Compound	System	Functional	Remark	Overlayer-induced change in work function ΔW [eV]
bare Cu(111) substrate	ordered monolayer of the thiol C11H24S (R-SH → RS* + ½ H2, R = undecyl), 4.55 molecules per nm², 1 per cell	BEEF-vdW on rev-vdW-DF2 geometries	this kind of calculation missed its lab check; without the metal adatoms that real thiolates bind; such changes were mostly too negative	-0.99